crystal; space group; functional; formation energy [eV/atom]
Ag2 Ru5; I4/mmm; r2SCAN+SOC; 0.25
Ag2 Cl6 Cs1 Y1; R-3; LDA; -1.68